Relaxed structures from a DFT study of the reaction Ge-O-H* + InMe3 → Ge-O-InMe2* + CH4 (next cycle's ligand exchange; following O-H* + GeCl4 → O-GeCl3* + HCl and then O-GeCl3* + H2O → O-GeCl2(OH)* + HCl and then O-GeCl2(OH)* + H2O → O-GeCl(OH)2* + HCl and then O-GeCl(OH)2* + H2O → O-Ge(OH)3* + HCl; the grafted Ge is bonded to one O of the surface) on α-cristobalite SiO2(101) with 4.9 single silanols per nm²

They can include metastable forms, forms that only their symmetry keeps from distorting, and reference structures, such as a clean host or a free molecule. Many lattices were held, and may come from another functional. Learned potentials proposed many of the starting structures, and made any amorphous part.

A slab (3 C, 1 Ge, 27 H, 1 In, 67 O and 32 Si atoms), relaxed in r2SCAN+rVV10 with the first 40 atoms held:
131
Lattice="12.8567 0 0 -2.0524 12.6918 0 0 0 27.5" pbc="T T F"
H 7.08 2.814 6
H 3.353 5.987 6
H -0.375 9.16 6
H 8.755 12.333 6
H 1.73 0.184 6.474
H 10.859 3.357 6.474
H 7.132 6.53 6.474
H 3.405 9.703 6.474
O 5.86 1.102 7.332
O 2.133 4.275 7.332
O 11.262 7.448 7.332
O 7.535 10.621 7.332
Si 6.589 2.542 7.355
Si 2.862 5.715 7.355
Si -0.866 8.888 7.355
Si 8.264 12.061 7.355
Si 2.254 0.294 7.843
O 9.266 0.518 7.774
Si 11.383 3.467 7.843
O 5.539 3.691 7.774
Si 7.656 6.64 7.843
O 1.812 6.864 7.774
Si 3.929 9.813 7.843
O 10.942 10.037 7.774
O 0 2.816 7.898
O 9.129 5.989 7.898
O 5.402 9.162 7.898
O 1.675 12.335 7.898
Si 5.232 0.017 8.345
O 2.383 1.84 8.29
Si 1.505 3.19 8.345
O 11.512 5.013 8.29
Si 10.634 6.363 8.345
O 7.785 8.186 8.29
Si 6.907 9.536 8.345
O 4.058 11.358 8.29
O 7.806 2.577 8.414
O 4.078 5.75 8.414
O 0.351 8.923 8.414
O 9.48 12.096 8.414
Si 9.105 1.717 8.849
Si 5.383 4.896 8.846
Si 10.776 11.24 8.842
O 10.409 2.672 8.867
O 6.682 5.853 8.864
Si 1.652 8.063 8.853
O 2.949 9.027 8.866
O -0.772 12.189 8.87
O 1.55 3.805 9.84
O 10.658 7.012 9.824
O 6.94 10.202 9.815
O 5.214 0.608 9.852
O 8.896 1.122 10.336
O 5.224 4.316 10.342
O 1.49 7.454 10.341
O 10.528 10.655 10.322
O 5.486 8.53 11.195
O 0.152 2.151 11.319
Si 0.924 3.57 11.306
O 9.311 5.314 11.278
Si 10.043 6.755 11.293
Si 6.294 9.929 11.263
Si 4.645 0.444 11.352
O 1.782 11.746 11.502
O -0.106 4.768 11.639
O 5.278 11.127 11.65
O 3.668 1.679 11.707
O 9.01 7.937 11.666
Si 9.475 1.307 11.837
Si 5.783 4.565 11.843
Si 11.102 10.82 11.821
Si 2.008 7.66 11.864
O -0.294 10.139 11.902
O 10.942 0.646 11.963
O 7.229 3.892 12.065
O 3.485 7.049 12.093
O 9.618 2.867 12.214
O 5.925 6.135 12.186
O 2.121 9.234 12.208
O -1.573 12.372 12.24
Si 5.025 7.467 12.334
O 5.877 0.502 12.401
Si 12.46 1.037 12.358
O 2.09 3.623 12.432
Si 8.776 4.24 12.374
O 11.237 6.795 12.385
O 7.458 9.915 12.382
Si 1.191 10.535 12.396
O 8.467 0.537 12.846
Si 3.464 2.861 12.8
O 4.722 3.863 12.835
Si -0.32 5.916 12.764
O 0.969 6.889 12.834
Si 8.793 9.095 12.784
O 10.079 10.08 12.826
Si 5.11 12.284 12.766
O 5.244 8.153 13.796
O -0.264 1.65 13.858
O 8.93 4.833 13.872
O 1.173 10.881 13.968
H 9.829 4.961 14.202
O -0.664 5.229 14.202
H 6.118 8.039 14.194
O 4.779 11.622 14.226
O 3.284 2.274 14.31
O 8.482 8.49 14.253
H 4.989 10.687 14.342
H -0.263 4.371 14.385
H 0.117 1.054 14.52
H -1.343 8.511 14.537
H 4.056 1.829 14.707
H 9.253 8.261 14.797
H 2.137 1.186 15.018
H 2.534 8.459 14.984
H 3.338 12.374 15.14
H 2.221 6.754 15.304
O 1.792 0.341 15.394
Ge 1.08 11.911 15.351
O 4.61 0.155 15.501
C 11.364 8.316 15.601
H 10.898 7.333 15.728
C 2.285 7.74 15.77
H 10.722 9.091 16.032
H 3.096 7.732 16.501
O 0.836 10.728 16.643
In 0.409 8.302 16.694
H 0.603 11.119 17.493
C 0.194 8.501 18.855
H -0.529 9.286 19.099
H -0.175 7.575 19.302
H 1.149 8.744 19.328

A slab (3 C, 1 Ge, 27 H, 1 In, 67 O and 32 Si atoms), relaxed in r2SCAN+rVV10 with the first 40 atoms held:
131
Lattice="12.8567 0 0 -2.0524 12.6918 0 0 0 27.5" pbc="T T F"
H 7.08 2.814 6
H 3.353 5.987 6
H -0.375 9.16 6
H 8.755 12.333 6
H 1.73 0.184 6.474
H 10.859 3.357 6.474
H 7.132 6.53 6.474
H 3.405 9.703 6.474
O 5.86 1.102 7.332
O 2.133 4.275 7.332
O 11.262 7.448 7.332
O 7.535 10.621 7.332
Si 6.589 2.542 7.355
Si 2.862 5.715 7.355
Si -0.866 8.888 7.355
Si 8.264 12.061 7.355
Si 2.254 0.294 7.843
O 9.266 0.518 7.774
Si 11.383 3.467 7.843
O 5.539 3.691 7.774
Si 7.656 6.64 7.843
O 1.812 6.864 7.774
Si 3.929 9.813 7.843
O 10.942 10.037 7.774
O 0 2.816 7.898
O 9.129 5.989 7.898
O 5.402 9.162 7.898
O 1.675 12.335 7.898
Si 5.232 0.017 8.345
O 2.383 1.84 8.29
Si 1.505 3.19 8.345
O 11.512 5.013 8.29
Si 10.634 6.363 8.345
O 7.785 8.186 8.29
Si 6.907 9.536 8.345
O 4.058 11.358 8.29
O 7.806 2.577 8.414
O 4.078 5.75 8.414
O 0.351 8.923 8.414
O 9.48 12.096 8.414
Si 5.383 4.895 8.846
Si 10.775 11.24 8.842
Si 9.105 1.717 8.85
O 10.409 2.672 8.867
O 6.681 5.854 8.863
Si 1.652 8.063 8.852
O 2.949 9.026 8.866
O -0.772 12.188 8.87
O 1.558 3.81 9.836
O 10.665 7.018 9.821
O 6.943 10.218 9.806
O 5.196 0.587 9.86
O 8.895 1.13 10.338
O 5.233 4.309 10.341
O 1.495 7.452 10.343
O 10.526 10.65 10.319
O 5.476 8.569 11.184
O 0.17 2.18 11.344
Si 0.947 3.594 11.312
O 9.317 5.329 11.278
Si 10.052 6.767 11.291
Si 6.291 9.964 11.253
Si 4.657 0.48 11.378
O -0.072 4.81 11.629
O 5.287 11.166 11.641
O 1.782 11.801 11.622
O 3.703 1.74 11.703
O 9.02 7.951 11.662
Si 9.494 1.32 11.833
Si 5.792 4.584 11.838
Si -1.746 10.832 11.812
O 10.962 0.666 11.935
Si 2.021 7.685 11.858
O -0.285 10.15 11.885
O 7.238 3.913 12.072
O 5.946 6.164 12.131
O 3.494 7.07 12.103
O 9.631 2.883 12.208
O 2.134 9.26 12.188
O -1.562 12.385 12.214
Si 5.041 7.486 12.312
O 5.919 0.561 12.39
Si 12.474 1.048 12.366
O 2.113 3.669 12.434
Si 8.787 4.251 12.374
O 11.247 6.813 12.385
O 7.462 9.943 12.367
Si 1.185 10.545 12.44
Si 3.483 2.899 12.819
O 4.728 3.923 12.849
Si -0.3 5.943 12.76
Si 8.791 9.119 12.766
O 10.085 10.091 12.822
Si 5.128 12.32 12.766
O 8.503 0.548 12.854
O 0.976 6.943 12.858
O 5.284 8.148 13.781
O 12.576 1.62 13.878
O 8.961 4.849 13.871
O 1.109 10.752 14.038
H 9.863 4.889 14.214
O -0.636 5.255 14.2
H 6.17 8.051 14.157
O 8.439 8.511 14.23
O 4.78 11.656 14.218
O 3.294 2.305 14.313
H -0.195 4.423 14.406
H 11.346 8.579 14.368
H 5.06 10.746 14.372
H 0.186 1.042 14.51
H 4.001 1.722 14.677
H 9.167 8.143 14.746
H 2.144 1.154 14.93
H 3.243 8.206 15.069
H 3.258 12.404 15.113
O 1.745 0.322 15.273
O 4.507 0.196 15.383
C -1.352 8.424 15.436
Ge 1.009 11.861 15.464
H 11.247 7.397 15.703
In 0.721 8.788 15.843
C 2.661 7.918 15.945
H 2.608 6.829 15.985
H 10.914 9.142 16.008
O 0.832 10.721 16.711
H 3.16 8.297 16.839
H -0.655 7.695 18.334
H 1.1 7.518 18.627
H 0.354 9.148 18.627
C 0.207 8.094 18.871
H 0.018 8.009 19.941

A slab (3 C, 1 Ge, 27 H, 1 In, 67 O and 32 Si atoms), relaxed in r2SCAN+rVV10 with the first 40 atoms held:
131
Lattice="12.8567 0 0 -2.0524 12.6918 0 0 0 27.5" pbc="T T F"
H 7.08 2.814 6
H 3.353 5.987 6
H -0.375 9.16 6
H 8.755 12.333 6
H 1.73 0.184 6.474
H 10.859 3.357 6.474
H 7.132 6.53 6.474
H 3.405 9.703 6.474
O 5.86 1.102 7.332
O 2.133 4.275 7.332
O 11.262 7.448 7.332
O 7.535 10.621 7.332
Si 6.589 2.542 7.355
Si 2.862 5.715 7.355
Si -0.866 8.888 7.355
Si 8.264 12.061 7.355
Si 2.254 0.294 7.843
O 9.266 0.518 7.774
Si 11.383 3.467 7.843
O 5.539 3.691 7.774
Si 7.656 6.64 7.843
O 1.812 6.864 7.774
Si 3.929 9.813 7.843
O 10.942 10.037 7.774
O 0 2.816 7.898
O 9.129 5.989 7.898
O 5.402 9.162 7.898
O 1.675 12.335 7.898
Si 5.232 0.017 8.345
O 2.383 1.84 8.29
Si 1.505 3.19 8.345
O 11.512 5.013 8.29
Si 10.634 6.363 8.345
O 7.785 8.186 8.29
Si 6.907 9.536 8.345
O 4.058 11.358 8.29
O 7.806 2.577 8.414
O 4.078 5.75 8.414
O 0.351 8.923 8.414
O 9.48 12.096 8.414
Si 5.382 4.896 8.846
Si 10.775 11.24 8.842
Si 9.104 1.717 8.85
O 10.409 2.671 8.866
O 6.681 5.853 8.863
Si 1.652 8.063 8.853
O 2.949 9.027 8.865
O -0.772 12.189 8.869
O 1.551 3.806 9.839
O 10.659 7.012 9.823
O 6.941 10.204 9.813
O 5.214 0.608 9.853
O 8.896 1.122 10.337
O 5.224 4.315 10.342
O 1.492 7.454 10.341
O 10.528 10.656 10.323
O 5.483 8.537 11.19
O 0.154 2.156 11.321
Si 0.926 3.575 11.306
O 9.306 5.317 11.276
Si 10.043 6.757 11.292
Si 6.295 9.933 11.261
Si 4.649 0.45 11.354
O 1.781 11.755 11.512
O -0.102 4.773 11.637
O 5.281 11.132 11.646
O 3.676 1.689 11.707
O 9.013 7.942 11.663
Si 9.477 1.31 11.838
Si 5.782 4.57 11.842
Si 11.102 10.824 11.821
Si 2.008 7.666 11.865
O -0.294 10.145 11.899
O 10.944 0.652 11.962
O 7.227 3.895 12.065
O 3.486 7.056 12.092
O 9.618 2.871 12.213
O 5.927 6.141 12.177
O 2.12 9.241 12.202
O -1.571 12.377 12.238
Si 5.027 7.473 12.331
O 5.883 0.507 12.401
Si 12.462 1.041 12.359
O 2.092 3.628 12.433
Si 8.774 4.243 12.373
O 11.234 6.792 12.387
O 7.458 9.917 12.38
Si 1.189 10.541 12.399
O 8.472 0.538 12.848
Si 3.467 2.868 12.802
O 4.721 3.875 12.838
Si -0.318 5.92 12.764
O 0.968 6.896 12.834
Si 8.794 9.099 12.783
O 10.076 10.087 12.825
Si 5.114 12.286 12.765
O 5.254 8.16 13.79
O -0.261 1.652 13.859
O 8.931 4.835 13.872
O 1.165 10.88 13.973
H 9.83 4.955 14.205
O -0.657 5.229 14.202
H 6.129 8.043 14.187
O 4.783 11.621 14.225
O 3.289 2.278 14.311
O 8.481 8.491 14.25
H 4.988 10.684 14.34
H -0.248 4.376 14.388
H 0.12 1.056 14.522
H -1.339 8.521 14.521
H 4.062 1.832 14.707
H 9.249 8.248 14.792
H 2.533 8.531 14.883
H 2.145 1.19 15.026
H 3.346 12.372 15.138
H 2.33 6.822 15.266
O 1.799 0.344 15.397
Ge 1.086 11.912 15.356
O 4.617 0.155 15.496
C 11.395 8.324 15.588
H 10.929 7.341 15.725
C 2.34 7.826 15.696
H 10.76 9.096 16.034
H 3.164 7.89 16.41
In 0.456 8.302 16.65
O 0.845 10.735 16.654
H 0.621 11.13 17.504
C 0.276 8.376 18.823
H -0.557 9.014 19.131
H 0.087 7.378 19.229
H 1.195 8.749 19.284

A slab (3 C, 1 Ge, 27 H, 1 In, 67 O and 32 Si atoms), relaxed in r2SCAN+rVV10 with the first 40 atoms held:
131
Lattice="12.8567 0 0 -2.0524 12.6918 0 0 0 27.5" pbc="T T F"
H 7.08 2.814 6
H 3.353 5.987 6
H -0.375 9.16 6
H 8.755 12.333 6
H 1.73 0.184 6.474
H 10.859 3.357 6.474
H 7.132 6.53 6.474
H 3.405 9.703 6.474
O 5.86 1.102 7.332
O 2.133 4.275 7.332
O 11.262 7.448 7.332
O 7.535 10.621 7.332
Si 6.589 2.542 7.355
Si 2.862 5.715 7.355
Si -0.866 8.888 7.355
Si 8.264 12.061 7.355
Si 2.254 0.294 7.843
O 9.266 0.518 7.774
Si 11.383 3.467 7.843
O 5.539 3.691 7.774
Si 7.656 6.64 7.843
O 1.812 6.864 7.774
Si 3.929 9.813 7.843
O 10.942 10.037 7.774
O 0 2.816 7.898
O 9.129 5.989 7.898
O 5.402 9.162 7.898
O 1.675 12.335 7.898
Si 5.232 0.017 8.345
O 2.383 1.84 8.29
Si 1.505 3.19 8.345
O 11.512 5.013 8.29
Si 10.634 6.363 8.345
O 7.785 8.186 8.29
Si 6.907 9.536 8.345
O 4.058 11.358 8.29
O 7.806 2.577 8.414
O 4.078 5.75 8.414
O 0.351 8.923 8.414
O 9.48 12.096 8.414
Si 9.102 1.719 8.847
Si 5.383 4.896 8.849
O 10.41 2.668 8.868
O 6.681 5.854 8.863
Si 1.651 8.062 8.853
O 2.951 9.023 8.866
Si 10.775 11.237 8.851
O -0.772 12.188 8.869
O 5.228 0.611 9.849
O 1.54 3.818 9.835
O 10.682 7.02 9.815
O 6.936 10.201 9.816
O 8.861 1.14 10.335
O 1.474 7.45 10.338
O 10.537 10.662 10.341
O 5.233 4.322 10.351
O 9.324 5.279 11.212
O 5.5 8.517 11.198
Si 4.643 0.424 11.34
O 0.208 2.1 11.279
Si 0.928 3.55 11.304
Si 10.051 6.726 11.265
Si 6.297 9.923 11.266
O 1.786 11.719 11.452
O 8.989 7.886 11.627
O 3.662 1.658 11.687
O -0.124 4.72 11.67
O 5.277 11.11 11.665
Si 9.452 1.308 11.831
O 10.917 0.64 11.905
Si 5.774 4.561 11.861
Si 1.987 7.65 11.862
Si 11.078 10.805 11.859
O -0.304 10.163 11.96
O 7.236 3.922 12.095
O 3.471 7.049 12.077
O 9.604 2.861 12.244
O 5.899 6.13 12.222
O 2.095 9.219 12.218
Si 12.425 1.046 12.328
Si 5.004 7.47 12.337
O -1.645 12.353 12.311
O 5.865 0.478 12.402
O 2.102 3.616 12.418
Si 8.792 4.253 12.355
O 11.223 6.765 12.376
O 7.473 9.913 12.375
Si 1.2 10.547 12.406
O 8.456 0.536 12.846
Si 3.459 2.827 12.793
O 4.726 3.822 12.84
Si -0.332 5.89 12.776
O 0.966 6.854 12.832
Si 8.772 9.029 12.756
O 10.066 9.997 12.834
Si 5.104 12.273 12.776
O 12.507 1.794 13.765
O 9.02 4.933 13.818
O 5.196 8.17 13.799
O 1.27 10.957 13.954
H 9.931 4.912 14.153
O -0.73 5.264 14.223
H 6.093 8.128 14.163
O 8.398 8.336 14.182
O 4.8 11.627 14.247
O 3.243 2.214 14.284
H 4.93 10.675 14.345
H 8.777 7.467 14.363
H 12.116 1.325 14.519
H -0.197 4.561 14.615
H 3.996 1.749 14.704
H 2.051 1.084 14.94
H 9.712 11.777 14.962
H 3.366 12.452 15.166
H 10.565 0.348 15.333
O 1.815 0.263 15.433
Ge 1.151 11.859 15.426
O 4.623 0.206 15.522
C 9.275 12.381 15.764
H 0.953 3.07 15.982
H 12.102 3.279 16.446
H 8.746 11.693 16.43
O 0.956 10.688 16.692
C 0.205 2.853 16.752
In 0.036 0.683 16.953
H 0.51 11.064 17.463
H 0.52 3.341 17.676
H -1.273 11.187 18.495
C -1.177 12.269 18.63
H -0.129 12.535 18.806
H -1.714 12.521 19.549

A slab (3 C, 1 Ge, 27 H, 1 In, 67 O and 32 Si atoms), relaxed in r2SCAN+rVV10 with the first 40 atoms held:
131
Lattice="12.8567 0 0 -2.0524 12.6918 0 0 0 27.5" pbc="T T F"
H 7.08 2.814 6
H 3.353 5.987 6
H -0.375 9.16 6
H 8.755 12.333 6
H 1.73 0.184 6.474
H 10.859 3.357 6.474
H 7.132 6.53 6.474
H 3.405 9.703 6.474
O 5.86 1.102 7.332
O 2.133 4.275 7.332
O 11.262 7.448 7.332
O 7.535 10.621 7.332
Si 6.589 2.542 7.355
Si 2.862 5.715 7.355
Si -0.866 8.888 7.355
Si 8.264 12.061 7.355
Si 2.254 0.294 7.843
O 9.266 0.518 7.774
Si 11.383 3.467 7.843
O 5.539 3.691 7.774
Si 7.656 6.64 7.843
O 1.812 6.864 7.774
Si 3.929 9.813 7.843
O 10.942 10.037 7.774
O 0 2.816 7.898
O 9.129 5.989 7.898
O 5.402 9.162 7.898
O 1.675 12.335 7.898
Si 5.232 0.017 8.345
O 2.383 1.84 8.29
Si 1.505 3.19 8.345
O 11.512 5.013 8.29
Si 10.634 6.363 8.345
O 7.785 8.186 8.29
Si 6.907 9.536 8.345
O 4.058 11.358 8.29
O 7.806 2.577 8.414
O 4.078 5.75 8.414
O 0.351 8.923 8.414
O 9.48 12.096 8.414
Si 5.383 4.896 8.845
Si 10.774 11.24 8.843
Si 9.104 1.717 8.851
O 10.409 2.67 8.867
O 6.681 5.855 8.863
Si 1.651 8.063 8.857
O 2.95 9.025 8.866
O -0.771 12.187 8.87
O 1.564 3.802 9.838
O 10.661 7.017 9.821
O 6.94 10.202 9.815
O 5.217 0.607 9.853
O 8.89 1.122 10.337
O 5.234 4.314 10.341
O 1.481 7.464 10.35
O 10.512 10.665 10.324
O 9.33 5.288 11.249
O 5.489 8.533 11.2
O 0.183 2.124 11.306
Si 0.938 3.553 11.301
Si 10.053 6.734 11.287
Si 6.301 9.93 11.265
Si 4.658 0.434 11.356
O 1.811 11.727 11.507
O -0.099 4.746 11.621
O 3.676 1.665 11.719
O 9.002 7.896 11.676
O 5.287 11.124 11.659
Si 9.48 1.297 11.837
Si 5.795 4.569 11.84
Si 11.098 10.807 11.82
O 10.949 0.639 11.939
Si 1.994 7.651 11.878
O -0.29 10.144 11.858
O 7.243 3.903 12.068
O 3.481 7.051 12.083
O 9.625 2.856 12.221
O 5.925 6.14 12.181
Si 5.019 7.467 12.331
O 2.098 9.219 12.255
O -1.591 12.352 12.277
O 5.892 0.505 12.403
Si 12.461 1.033 12.357
O 2.104 3.614 12.428
Si 8.795 4.235 12.366
O 11.246 6.769 12.379
O 7.473 9.91 12.377
Si 1.179 10.536 12.401
Si 3.48 2.859 12.798
O 4.737 3.861 12.829
Si -0.318 5.877 12.764
O 0.974 6.849 12.846
Si 8.793 9.069 12.778
O 10.098 10.023 12.817
Si 5.118 12.281 12.776
O 8.482 0.526 12.852
O 12.579 1.705 13.831
O 5.226 8.141 13.802
O 8.978 4.853 13.853
O 1.097 10.919 13.96
H 9.886 4.918 14.182
O -0.681 5.143 14.173
H 6.11 8.049 14.185
O 8.443 8.474 14.248
O 4.777 11.619 14.234
O 3.312 2.292 14.317
H -0.312 4.262 14.316
H 5.005 10.688 14.354
H -0.04 1.105 14.555
H 11.373 8.269 14.604
H 4.081 1.865 14.732
H 9.157 8.037 14.729
H 10.258 11.635 14.886
H 2.136 1.245 14.972
H 3.282 12.302 15.195
O 1.768 0.419 15.363
Ge 0.995 11.93 15.359
O 4.571 0.082 15.588
C 11.39 8.058 15.677
H 10.641 7.289 15.906
H -0.496 7.614 15.914
H 8.875 11.205 15.89
C 9.932 11.487 15.918
H 10.032 12.421 16.474
O 0.572 10.753 16.618
In 11.083 9.879 16.836
H 0.707 11.096 17.511
C -1.4 9.896 18.982
H -0.539 9.273 19.239
H -1.227 10.912 19.348
H 10.593 9.503 19.526

A slab (3 C, 1 Ge, 27 H, 1 In, 67 O and 32 Si atoms), relaxed in r2SCAN+rVV10 with the first 40 atoms held:
131
Lattice="12.8567 0 0 -2.0524 12.6918 0 0 0 27.5" pbc="T T F"
H 7.08 2.814 6
H 3.353 5.987 6
H -0.375 9.16 6
H 8.755 12.333 6
H 1.73 0.184 6.474
H 10.859 3.357 6.474
H 7.132 6.53 6.474
H 3.405 9.703 6.474
O 5.86 1.102 7.332
O 2.133 4.275 7.332
O 11.262 7.448 7.332
O 7.535 10.621 7.332
Si 6.589 2.542 7.355
Si 2.862 5.715 7.355
Si -0.866 8.888 7.355
Si 8.264 12.061 7.355
Si 2.254 0.294 7.843
O 9.266 0.518 7.774
Si 11.383 3.467 7.843
O 5.539 3.691 7.774
Si 7.656 6.64 7.843
O 1.812 6.864 7.774
Si 3.929 9.813 7.843
O 10.942 10.037 7.774
O 0 2.816 7.898
O 9.129 5.989 7.898
O 5.402 9.162 7.898
O 1.675 12.335 7.898
Si 5.232 0.017 8.345
O 2.383 1.84 8.29
Si 1.505 3.19 8.345
O 11.512 5.013 8.29
Si 10.634 6.363 8.345
O 7.785 8.186 8.29
Si 6.907 9.536 8.345
O 4.058 11.358 8.29
O 7.806 2.577 8.414
O 4.078 5.75 8.414
O 0.351 8.923 8.414
O 9.48 12.096 8.414
Si 5.383 4.896 8.846
Si 10.776 11.24 8.842
Si 9.105 1.717 8.85
O 10.409 2.671 8.867
O 6.682 5.854 8.864
Si 1.653 8.064 8.853
O 2.95 9.028 8.866
O -0.771 12.189 8.87
O 1.553 3.805 9.84
O 10.661 7.01 9.824
O 6.941 10.203 9.814
O 5.213 0.61 9.852
O 8.895 1.121 10.337
O 5.225 4.316 10.342
O 1.49 7.456 10.341
O 10.528 10.656 10.321
O 5.48 8.536 11.191
O 0.153 2.155 11.321
Si 0.925 3.574 11.306
O 9.306 5.316 11.278
Si 10.043 6.755 11.292
Si 6.295 9.931 11.262
Si 4.648 0.45 11.353
O 1.782 11.754 11.507
O -0.101 4.775 11.634
O 5.281 11.131 11.648
O 3.673 1.686 11.711
O 9.013 7.941 11.662
Si 9.476 1.31 11.838
Si 5.782 4.571 11.843
Si 11.101 10.823 11.82
Si 2.007 7.666 11.864
O -0.295 10.144 11.897
O 10.942 0.65 11.963
O 7.226 3.896 12.071
O 3.483 7.054 12.09
O 9.616 2.87 12.214
O 5.924 6.141 12.181
O 2.12 9.242 12.205
O -1.572 12.376 12.237
Si 5.023 7.473 12.331
O 5.883 0.508 12.4
Si 12.46 1.04 12.359
O 2.09 3.627 12.434
Si 8.774 4.243 12.376
O 11.233 6.791 12.387
O 7.457 9.913 12.382
Si 1.188 10.542 12.396
O 8.471 0.538 12.848
Si 3.465 2.869 12.802
O 4.72 3.875 12.836
Si -0.317 5.919 12.764
O 0.967 6.897 12.834
Si 8.794 9.096 12.783
O 10.076 10.086 12.823
Si 5.113 12.286 12.765
O 5.243 8.162 13.791
O -0.264 1.649 13.86
O 8.932 4.834 13.874
O 1.162 10.885 13.969
H 9.831 4.952 14.208
O -0.655 5.225 14.2
H 6.111 8.037 14.199
O 4.779 11.625 14.226
O 3.289 2.284 14.314
O 8.489 8.487 14.251
H 4.982 10.687 14.342
H -0.243 4.373 14.386
H 0.132 1.056 14.518
H -1.322 8.535 14.52
H 4.061 1.835 14.708
H 9.263 8.248 14.787
H 2.55 8.522 14.926
H 2.149 1.201 15.025
H 3.342 12.377 15.132
H 2.313 6.811 15.282
O 1.799 0.356 15.396
Ge 1.081 11.919 15.351
O 4.614 0.16 15.492
C 11.398 8.31 15.58
H 10.952 7.315 15.684
C 2.338 7.808 15.727
H 10.743 9.06 16.035
H 3.155 7.848 16.451
O 0.838 10.739 16.645
In 0.448 8.308 16.662
H 0.619 11.13 17.499
C 0.247 8.444 18.831
H -0.571 9.116 19.107
H 0.024 7.466 19.265
H 1.172 8.806 19.289

A slab (2 C, 1 Ge, 23 H, 1 In, 67 O and 32 Si atoms), relaxed in r2SCAN+rVV10 with the first 40 atoms held:
126
Lattice="12.8567 0 0 -2.0524 12.6918 0 0 0 27.5" pbc="T T F"
H 7.08 2.814 6
H 3.353 5.987 6
H -0.375 9.16 6
H 8.755 12.333 6
H 1.73 0.184 6.474
H 10.859 3.357 6.474
H 7.132 6.53 6.474
H 3.405 9.703 6.474
O 5.86 1.102 7.332
O 2.133 4.275 7.332
O 11.262 7.448 7.332
O 7.535 10.621 7.332
Si 6.589 2.542 7.355
Si 2.862 5.715 7.355
Si -0.866 8.888 7.355
Si 8.264 12.061 7.355
Si 2.254 0.294 7.843
O 9.266 0.518 7.774
Si 11.383 3.467 7.843
O 5.539 3.691 7.774
Si 7.656 6.64 7.843
O 1.812 6.864 7.774
Si 3.929 9.813 7.843
O 10.942 10.037 7.774
O 0 2.816 7.898
O 9.129 5.989 7.898
O 5.402 9.162 7.898
O 1.675 12.335 7.898
Si 5.232 0.017 8.345
O 2.383 1.84 8.29
Si 1.505 3.19 8.345
O 11.512 5.013 8.29
Si 10.634 6.363 8.345
O 7.785 8.186 8.29
Si 6.907 9.536 8.345
O 4.058 11.358 8.29
O 7.806 2.577 8.414
O 4.078 5.75 8.414
O 0.351 8.923 8.414
O 9.48 12.096 8.414
Si 9.104 1.721 8.846
Si 10.774 11.235 8.85
O 10.411 2.67 8.868
Si 5.383 4.897 8.85
O 6.683 5.853 8.863
Si 1.65 8.064 8.855
O 2.952 9.023 8.866
O -0.774 12.187 8.87
O 1.544 3.803 9.838
O 10.687 7.018 9.816
O 6.965 10.2 9.811
O 5.2 0.6 9.86
O 8.869 1.156 10.34
O 1.472 7.473 10.349
O 10.518 10.638 10.326
O 5.235 4.338 10.358
O 9.343 5.268 11.213
O 5.51 8.503 11.163
Si 6.311 9.904 11.245
O 0.204 2.123 11.347
Si 0.946 3.558 11.316
Si 10.057 6.72 11.264
Si 4.637 0.424 11.366
O 1.767 11.73 11.504
O -0.105 4.744 11.646
O 8.985 7.873 11.622
O 5.277 11.09 11.612
Si 9.476 1.316 11.831
O 3.689 1.667 11.759
Si 11.078 10.78 11.837
O 10.942 0.665 11.895
Si 5.774 4.578 11.869
Si 1.983 7.676 11.874
O -0.31 10.123 11.917
O 7.238 3.938 12.094
O 3.467 7.067 12.077
O 5.9 6.147 12.24
O 9.599 2.862 12.279
Si 5.001 7.484 12.323
O 2.093 9.238 12.259
O -1.622 12.33 12.263
O 5.894 0.448 12.396
Si 12.45 1.018 12.366
O 2.126 3.652 12.416
Si 8.792 4.259 12.363
O 11.226 6.773 12.38
O 7.467 9.897 12.374
Si 1.162 10.551 12.442
Si 5.14 12.25 12.719
O 8.488 0.504 12.828
Si -0.324 5.897 12.762
O 0.962 6.874 12.844
Si 8.773 9.016 12.75
O 10.062 9.991 12.827
Si 3.467 2.853 12.852
O 4.738 3.85 12.858
O 9.014 4.965 13.817
O 5.187 8.234 13.767
O 12.496 1.599 13.876
O 1.13 10.934 13.993
H 6.08 8.185 14.14
H 9.92 4.926 14.161
O -0.707 5.224 14.197
O 8.407 8.316 14.176
H 4.855 10.558 14.19
O 4.946 11.524 14.192
H 8.729 7.416 14.313
O 3.233 2.321 14.353
H 0.111 1.021 14.507
H -0.234 4.426 14.457
H 6.831 2.195 14.612
H 3.888 1.686 14.782
H 1.983 1.201 14.974
O 1.624 0.33 15.252
Ge 1.012 12.002 15.391
O 4.43 0.354 15.484
H 8.342 1.869 15.494
C 7.256 1.914 15.579
In 6.413 0.036 16.156
H 6.985 2.68 16.308
H 0.389 10.136 16.557
O 0.888 10.932 16.773
H 3.732 10.234 16.926
C 4.356 10.994 17.401
H 5.367 10.607 17.539
H 3.926 11.223 18.376
